## α-quartz SiO2 [P3221], B on Si's site, net spin 2 μB at charge +1 and 1 μB at charge 0, in a metastable form at charge 0
HSE06 results
remark: the same atoms are lower as another defect; such values missed their lab check
effective vibrational quantum ħΩ at charge +1 along the generalized coordinate Q between charge states +1 and 0: 29 meV
reorganisation energy λ for q = 0, starting at the q = +1 equilibrium geometry: 1.27 eV
Huang-Rhys parameter for charge state 0, from the relaxed geometry of charge state +1: 30
effective vibrational quantum ħΩ at charge 0 along the generalized coordinate Q between charge states +1 and 0: 35 meV